With r²SCAN+rVV10 with HSE06 band edges, we obtain for 1L-Mo0.75W0.25S2/1L-HfSe2 (remark: this method failed a lab check: barrier for holes) a valence band offset of HfSe2 with respect to Mo0.75W0.25S2 of 0.267 eV.